| Crystal | Symmetry | System | experiment | Functional | Result |
|---|---|---|---|---|---|
| Rb3Ag3P2 | R-3m | - | - | r2SCAN | theoretical band gap 1.71 eV |
| SrCu2GeSe4 | Ama2 | compare: mixture | - | RPBE against the same mixture | energy in RPBE above the mixture of its competing phases 7 meV per atom |
| chalcopyrite cadmium tin arsenide | I-42d | - | band gap = 0.26 eV (chalcopyrite, 298 K) | HSE06 | theoretical least direct gap 0.28 eV |
| In5Nb2Ni9Ti3 | C2 | - | - | r2SCAN | net magnetic moment 0.00 μB per atom |
| CoP | Pnma | no spin | CoP (MnP type, Pnma): density = 6.24 g/cm³ | r2SCAN | density 6.64 g/cm³; cohesive energy 4.56 eV/atom; states at Fermi level 0.49 per eV per atom |
| CrMnO2 | C2/c | - | - | r2SCAN | density 5.46 g/cm³; energy above competing phases 292 meV/atom; cohesive energy 4.86 eV/atom |
| AgSi3Sr | I4mm | - | - | r2SCAN | volume 19.8 Å³ per atom |
| MnO7V2 | P2_1/m | - | - | r²SCAN+U | density 3.92 g/cm³; energy above competing phases 69 meV/atom |
| Tl2CoPdF6 | P4/mmm | - | - | r²SCAN+U fit to orders | Curie-Weiss temperature by the fit to orders -443 K; mean-field Néel temperature by the fit to orders 1040 K |
| Ag2SeTe | Pca2_1 | - | - | PBE | net magnetic moment 0.00 μB per atom |
| Bi2Br3F3 | C2/m | - | - | PBE | formation energy -1.54 eV per atom |
| CsF6PdRu | Imma | - | - | r2SCAN | density 4.90 g/cm³; energy above competing phases 102 meV/atom; cohesive energy 3.85 eV/atom |
| CoGe2Ta6 | I4/mcm | - | - | PBE | density 14.38 g/cm³; cohesive energy 7.16 eV/atom; states at Fermi level 0.48 per eV per atom |
| ClGdMoO4 | C2/m | - | - | r2SCAN | density 4.70 g/cm³; cohesive energy 5.90 eV/atom |
| AlCr3S6 | Pna2_1 | - | - | r2SCAN | volume 18.0 Å³ per atom |
| Au2C4N4Sr | P4/mmm | - | - | r2SCAN | density 4.93 g/cm³; energy above competing phases 245 meV/atom; cohesive energy 5.41 eV/atom |
| CrCsF3 | C2/c | - | - | r²SCAN+U+rVV10 | formation energy -2.83 eV per atom |
| Na2O7Zn6 | P-6 | - | - | r2SCAN | net magnetic moment 0.00 μB per atom |
| zirconia | Pbcn | - | ZrO2 (phase not stated): formation enthalpy = -258.2 kcal/mol (298 K) | PBE | formation energy -3.39 eV per atom |
| BaBi3ClO5 | Cm | - | - | HSE06 | net magnetic moment 0.00 μB per atom |
| MgB2O4 | C2 | - | - | r²SCAN0 | formation energy -2.75 eV per atom |
| C2N2S2Zn | I-4 | - | - | r2SCAN | volume 20.7 Å³ per atom |
| Li3ScCl6 | C2/m | - | - | r2SCAN | shear modulus 14.2 GPa; Young's modulus 35 GPa |
| Mn6P2Se3 | R3m | - | - | r²SCAN+rVV10 | largest atomic moment 4.23 μB; magnetisation 0.00 T; size of the spin polarisation at Fermi level 94 % |
| discandium carbide | P-3m1 | - | - | r2SCAN | formation energy -0.52 eV per atom |
| Ce12Ni2Sn3 | I4/mmm | - | - | r2SCAN | density 7.86 g/cm³; cohesive energy 4.29 eV/atom; states at Fermi level 1.40 per eV per atom |
| Li2MnTe2 | Ibam | - | - | r²SCAN+rVV10 | formation energy -0.89 eV per atom |
| TiNbO3 | R3c | - | - | r²SCAN+U | net magnetic moment 0.00 μB per atom |
| Cd3Mg13Ni4Sm4 | Amm2 | no spin | - | r2SCAN | volume 21.5 Å³ per atom |
| F6FeGe | P-1 | - | - | r²SCAN+U | density 4.13 g/cm³; energy above competing phases -101 meV/atom |
| C2ClLu3 | P-3m1 | - | - | r2SCAN | volume 17.1 Å³ per atom |
| Rb9Ni8O17 | Imm2 | compare: mixture | - | RPBE against the same mixture | energy in RPBE above the mixture of its competing phases 32 meV per atom |